With r2SCAN meta-GGA, we obtain for a germanium dangling bond with two Si back-bonds and one Ge back-bond near the SiO2/Si0.5Ge0.5(001) interface, Si0.5Ge0.5 relaxed (0.5 Å into the Si0.5Ge0.5 from interface 2, total charge +1, reaction: Ge-H + H on an anion → bare Ge + H2) (remark: one path at one site in one model; the same calculation in HSE06 missed its lab check) a ΔE of the initial state vs. lone neutral DB, free H2 and one hole at E_VBM(Si0.5Ge0.5) of 0.43 eV, a ΔE of the transition state vs. lone neutral DB, free H2 and one hole at E_VBM(Si0.5Ge0.5) of 0.94 eV and a final-state energy relative to the isolated neutral dangling bond, gas-phase H2 and a hole at the Si0.5Ge0.5 VBM of 0.67 eV.